First-principles data

* InGaZnO$_{4}$ (amorphous, low density, 5.24 g/cm³), O atom (bonded to 1 Ga and 3 Zn at 1.84 to 2.03 Å), quenched, defect-free, sample ID 5: HSE06 on r2SCAN geometries (remark: such values missed their lab check; a learned potential made the glass) ¹⁷O QCC (C_Q) 2.38 MHz